Calculated properties

TiNbSi₄ (010) surface [Amm2, No. 38], t_film = 7.0 Å | SevenNet-0 (machine-learned potential) | surface energy: 1.59 J m-2